At the DFT (PBE) level, orthorhombic Pd2InSb (space group Pmma) shows an average DOS within approximately ±0.2 eV of the Fermi level of 0.449 states/eV per atom.
At the DFT (PBEsol) level, monoclinic GeSi3O8 (space group P2/m) (+2% isotropic strain within the (010) plane) shows a longest Ge–neighbour distance in the first coordination sphere of 1.981 Å and an ε⊥ (normal to the (010) plane) of -1.020 %.
According to revTPSS, rhombohedral Sc3GaO6 (space group R3) (-3% isotropic strain within the (11-20) plane) has a computed band gap Eg of 4.4 eV.
According to PET-OMAD-S (machine-learned potential), Ti2NbTaSi4 (space group Pmmm) (+1.6% biaxial strain in the (010) plane) has a cell volume per atom of 15 Å³/atom.